{"compound": "AlBO4Zn", "space_group": "#82", "system": "under 4 GPa pressure", "method": "r²SCAN", "remark": "without LO-TO splitting", "highest Γ-point phonon frequency [cm-1]": 957}
{"compound": "ordered Ni2Sn0.5Si0.5O4", "space_group": "#216", "system": "under 2 GPa pressure", "method": "GGA-PBEsol", "remark": "without LO-TO splitting", "highest Γ-point phonon frequency [cm-1]": 737}
{"compound": "CMgN2", "space_group": "#194", "system": "under 1.5 GPa pressure", "method": "GGA-PBEsol", "remark": "without LO-TO splitting", "highest Γ-point phonon frequency [cm-1]": 2291}
{"compound": "O4Os", "space_group": "#121", "system": "under 8 GPa pressure", "method": "r2SCAN+D3(BJ)", "remark": "without LO-TO splitting", "highest Γ-point phonon frequency [cm-1]": 1041}
{"compound": "ordered PbS0.2Se0.6Te0.2", "space_group": "#107", "system": "-0.75% uniaxial deformation along [001]", "method": "PET-OMat-S (machine-learned potential)", "remark": "without LO-TO splitting", "highest Γ-point phonon frequency [cm-1]": 186}
{"compound": "Al4Ni", "space_group": "#166", "method": "HSE06", "remark": "without LO-TO splitting", "highest Γ-point phonon frequency [cm-1]": 362}
{"compound": "Ga5InSe3Te3", "space_group": "#8", "system": "-2% uniaxial deformation along [010]", "method": "rVV10", "remark": "without LO-TO splitting", "highest Γ-point phonon frequency [cm-1]": 270}
{"compound": "Zr2PdSi2", "space_group": "Immm", "method": "MACE-MPA-0 (machine-learned potential)", "remark": "without LO-TO splitting", "highest Γ-point phonon frequency [cm-1]": 358}
{"compound": "BeAg2PbSe4", "space_group": "I-4", "method": "GGA-PBEsol", "remark": "without LO-TO splitting", "highest Γ-point phonon frequency [cm-1]": 469}
{"compound": "TiNiCuAl", "space_group": "F-43m", "system": "-1% biaxial strain in the (001) plane", "method": "HSE12s", "remark": "without LO-TO splitting", "highest Γ-point phonon frequency [cm-1]": 320}
{"compound": "Ag2ZnSiTe4", "space_group": "I-4", "method": "GGA-PBEsol", "remark": "without LO-TO splitting", "highest Γ-point phonon frequency [cm-1]": 331}
{"compound": "Sr2Zn2Al", "space_group": "Immm", "method": "GGA-PBEsol", "remark": "without LO-TO splitting", "highest Γ-point phonon frequency [cm-1]": 269}
{"compound": "ClEuF", "space_group": "#129", "method": "r²SCAN", "remark": "without LO-TO splitting", "highest Γ-point phonon frequency [cm-1]": 314}
{"compound": "ordered Sn0.375Ge0.625", "space_group": "#8", "system": "+3% (001) biaxial strain, out-of-plane dimension fixed", "method": "r²SCAN", "remark": "without LO-TO splitting", "highest Γ-point phonon frequency [cm-1]": 243}
{"compound": "AuCu3Zn4", "space_group": "P4/mmm", "system": "+3% shear strain between [100] and [001]", "method": "GGA-PBEsol", "remark": "without LO-TO splitting", "highest Γ-point phonon frequency [cm-1]": 220}
{"compound": "ordered SnGe1.5Si0.5N4", "space_group": "#160", "system": "+0.75% uniaxial deformation along [0001]", "method": "r²SCAN", "remark": "without LO-TO splitting", "highest Γ-point phonon frequency [cm-1]": 898}